Compound, Symmetry, System, Functional, Result
Ba2CaNAs, P4/mmm, on the lattice of Sr2CaNAs, MS2, average DOS within approximately ±0.2 eV of the Fermi level 0.189 states/eV per atom
BaCoGa6, P4/mmm, -, SG4, average DOS within approximately ±0.2 eV of the Fermi level 0.440 states/eV per atom
monoclinic STe5Y4, "C2/m, no. 12", -, BEEF-vdW, average DOS within approximately ±0.2 eV of the Fermi level 0.184 states/eV per atom
tetragonal Ge2Si2U3, "I4/mmm, no. 139", -, DFT (r2SCAN), average DOS within approximately ±0.2 eV of the Fermi level 1.204 states/eV per atom
monoclinic C3Hf2Ru2, "C2/m, no. 12", [001] axis strained uniaxially by +2.25%, rMS-RPBEl, average DOS within approximately ±0.2 eV of the Fermi level 0.506 states/eV per atom
B2Sb3N4P, I-4m2, -, DFT (r2SCAN), average DOS within approximately ±0.2 eV of the Fermi level 0.291 states/eV per atom
beta-BW, -, "+2.4% (001) biaxial strain, out-of-plane dimension fixed", hybrid DFT (HSE06), average DOS within approximately ±0.2 eV of the Fermi level 0.351 states/eV per atom; average Fermi velocity 7.470 10⁵ m/s; energy relative to the unstrained structure 30.50 meV per atom; mean in-plane stress (negative in compression) 18.62 GPa
orthorhombic BiGaSe4, "Cmmm, no. 65", -, hybrid DFT (HSE06), average DOS within approximately ±0.2 eV of the Fermi level 0.585 states/eV per atom
Ni2CuTe6, C2/m, -, mBEEF, average DOS within approximately ±0.2 eV of the Fermi level 0.551 states/eV per atom
tetragonal AlFe7, "I4/mmm, no. 139", "(001) biaxial strain, ε = +1.2%", DFT (r2SCAN), average DOS within approximately ±0.2 eV of the Fermi level 0.530 states/eV per atom; spin polarization near the Fermi level -36.37 %; maximum site-projected spin moment 2.714 μB; orbital magnetic moment μL of the most magnetic species 0.044 μB; energy relative to the unstrained structure 2.453 meV per atom; mean in-plane stress (negative in compression) 2.629 GPa
orthorhombic CHfN2V3, "Imm2, no. 44", in the unit cell of HfNb3CN2, DFT (PBEsol), average DOS within approximately ±0.2 eV of the Fermi level 0.725 states/eV per atom
orthorhombic HgPbSe3Sn, "Imm2, no. 44", -, DFT (r2SCAN), average DOS within approximately ±0.2 eV of the Fermi level 0.188 states/eV per atom
Ni3Bi, I4/mmm, -, DFT (r2SCAN), average DOS within approximately ±0.2 eV of the Fermi level 0.834 states/eV per atom; average Fermi velocity 3.551 10⁵ m/s; Voigt–Reuss–Hill shear modulus 35.75 GPa; Young's modulus (Voigt–Reuss–Hill average) 99.68 GPa; c11 207.8 GPa; c12 128.0 GPa
Sc2RuCu, Fm-3m, -, vdW-DF2, average DOS within approximately ±0.2 eV of the Fermi level 0.570 states/eV per atom; average Fermi velocity 5.219 10⁵ m/s
hexagonal CoSSeTi3Zr3, "P-6, no. 174", -, r2SCAN+rVV10, average DOS within approximately ±0.2 eV of the Fermi level 0.629 states/eV per atom
trigonal S2Se2Te2Ti3, "P3m1, no. 156", -, rev-vdW-DF2, average DOS within approximately ±0.2 eV of the Fermi level 0.708 states/eV per atom